Compound; Case; Functional; Remark; Result
Mo self-diffusion along the Σ5 (310)[001] symmetric tilt grain boundary in bcc Mo; -; PBEsol; the same calculation in r2SCAN missed its lab check; "activation energy for diffusion along [001] (including any defect formation energy) 2.08 eV; activation energy for diffusion along [1-30] (including any defect formation energy) 3.03 eV; change in diffusion activation energy from bulk to boundary (direction of lowest activation energy) -2.14 eV"
Ni diffusion along the Σ7 (321)[-111] symmetric tilt grain boundary in bcc W; -; r2SCAN; this method missed its lab check; "activation energy for diffusion along [-111] (including any defect formation energy) 0.79 eV; activation energy for diffusion along [1-45] (including any defect formation energy) 4.27 eV; change in diffusion activation energy from bulk to boundary (direction of lowest activation energy) -4.28 eV; effective boundary activation energy with segregation, Q_gb + E_seg, minus the bulk activation energy (lowest-Q direction) -5.71 eV"
grain-boundary self-diffusion of Ag along the Σ5 (210)[001] STGB in fcc Ag; -; PBEsol; the same calculation in r2SCAN missed its lab check; activation energy for diffusion along [001] (including any defect formation energy) 0.64 eV
C diffusion along the Σ5 (001) twist grain boundary in fcc Rh; -; r2SCAN; this method missed its lab check; activation energy for diffusion along [310] (including any defect formation energy) 1.19 eV
Rh self-diffusion along the coincidence interface of Rh(111) with O-terminated α-quartz SiO2(0001); matched at 13:4 surface cells, rotated by 13.9°, SiO2 strained by -1.5% and -1.5%; r2SCAN; "this method missed its lab check; an idealized interface"; "activation energy for diffusion along [-101] (including any defect formation energy) 2.13 eV; activation energy for diffusion along [1-21] (including any defect formation energy) 2.13 eV"
Si diffusion along the Σ9 (221)[1-10] symmetric tilt grain boundary in fcc Cu; -; PBEsol; the same calculation in r2SCAN missed its lab check; "activation energy for diffusion along [1-10] (including any defect formation energy) 1.13 eV; activation energy for diffusion along [11-4] (including any defect formation energy) 1.35 eV; change in diffusion activation energy from bulk to boundary (direction of lowest activation energy) -0.73 eV; effective boundary activation energy with segregation, Q_gb + E_seg, minus the bulk activation energy (lowest-Q direction) -0.96 eV"
Pd GB diffusion in fcc Au (along the Σ7 (321)[-111] symmetric tilt GB); -; PBEsol; the same calculation in r2SCAN missed its lab check; activation energy for diffusion along [-111] (including any defect formation energy) 1.06 eV
Rh self-diffusion along the coincidence interface of Rh(111) with Al-terminated α-Al2O3(0001); surface cell ratio 3:1, misorientation 30°, ε1 = -2.2% and ε2 = -2.2% in Al2O3; r2SCAN; "this method missed its lab check; an idealized interface; the cell's two interfaces act on each other across the thin layer"; "activation energy for diffusion along [-101] (including any defect formation energy) 2.67 eV; activation energy for diffusion along [1-21] (including any defect formation energy) 2.67 eV; change in diffusion activation energy from bulk to boundary (direction of lowest activation energy) -1.04 eV"
Cu self-diffusion along the coincidence interface of Cu(111) with Al-terminated α-Al2O3(0001); surface cell ratio 13:4, misorientation 13.9°, ε1 = -4.2% and ε2 = -4.2% in Al2O3; r2SCAN; "this method missed its lab check; an idealized interface; metastable, as the host can rebuild around the defect; the cell's two interfaces act on each other across the thin layer"; "activation energy for diffusion along [-101] (including any defect formation energy) 1.17 eV; activation energy for diffusion along [1-21] (including any defect formation energy) 1.17 eV; change in diffusion activation energy from bulk to boundary (direction of lowest activation energy) -0.79 eV"
Ni diffusion along the Σ3 (111)[1-10] symmetric tilt grain boundary in fcc Al; -; RPBE; the same calculation in r2SCAN missed its lab check; "activation energy for diffusion along [1-10] (including any defect formation energy) 1.35 eV; activation energy for diffusion along [11-2] (including any defect formation energy) 1.35 eV; change in diffusion activation energy from bulk to boundary (direction of lowest activation energy) -0.09 eV; effective boundary activation energy with segregation, Q_gb + E_seg, minus the bulk activation energy (lowest-Q direction) -0.08 eV"
Al diffusion along the coincidence interface of Cu(111) with β-Si3N4(0001); surface cell ratio 9:1, misorientation 0°, ε1 = -0.3% and ε2 = -0.3% in Si3N4; r2SCAN; "this method missed its lab check; an idealized interface"; "activation energy for diffusion along [-101] (including any defect formation energy) 1.83 eV; activation energy for diffusion along [1-21] (including any defect formation energy) 1.83 eV; change in diffusion activation energy from bulk to boundary (direction of lowest activation energy) -0.06 eV; effective boundary activation energy with segregation, Q_gb + E_seg, minus the bulk activation energy (lowest-Q direction) -0.33 eV"
Ir self-diffusion along the Σ5 (001) twist grain boundary in fcc Ir; -; PBEsol; the same calculation in r2SCAN missed its lab check; "activation energy for diffusion along [310] (including any defect formation energy) 2.40 eV; activation energy for diffusion along [-130] (including any defect formation energy) 2.40 eV"
Cu diffusion along the symmetric tilt grain boundary of hcp Ru with boundary plane (11-23) and tilt axis [1-100]; -; PBEsol; the same calculation in r2SCAN missed its lab check; "activation energy for diffusion along [1-100] (including any defect formation energy) 1.89 eV; activation energy for diffusion along [11-2-2] (including any defect formation energy) 2.69 eV; change in diffusion activation energy from bulk to boundary (direction of lowest activation energy) -3.13 eV; effective boundary activation energy with segregation, Q_gb + E_seg, minus the bulk activation energy (lowest-Q direction) -3.80 eV"
Ir self-diffusion along the coincidence interface of Ir(111) with Al-terminated α-Al2O3(0001); surface cell ratio 3:1, misorientation 30°, ε1 = -1.1% and ε2 = -1.1% in Al2O3; PBEsol; "the same calculation in r2SCAN missed its lab check; an idealized interface; the cell's two interfaces act on each other across the thin layer"; "activation energy for diffusion along [-101] (including any defect formation energy) 3.73 eV; activation energy for diffusion along [1-21] (including any defect formation energy) 3.73 eV; change in diffusion activation energy from bulk to boundary (direction of lowest activation energy) -0.98 eV"
Rh self-diffusion along the coincidence interface of Rh(111) with Ti-terminated TiN(111); surface cell ratio 16:13, misorientation 13.9°, ε1 = -0.4% and ε2 = -0.4% in TiN; RPBE; "the same calculation in r2SCAN missed its lab check; an idealized interface"; "activation energy for diffusion along [-101] (including any defect formation energy) 2.97 eV; activation energy for diffusion along [1-21] (including any defect formation energy) 2.97 eV; change in diffusion activation energy from bulk to boundary (direction of lowest activation energy) -0.47 eV"
Cu self-diffusion along the coincidence interface of Cu(111) with Al-terminated wurtzite AlN(0001); surface cell ratio 13:9, misorientation 13.9°, ε1 = -2.2% and ε2 = -2.2% in AlN; r2SCAN; "this method missed its lab check; an idealized interface"; "activation energy for diffusion along [-101] (including any defect formation energy) 1.82 eV; activation energy for diffusion along [1-21] (including any defect formation energy) 1.82 eV; change in diffusion activation energy from bulk to boundary (direction of lowest activation energy) -0.14 eV"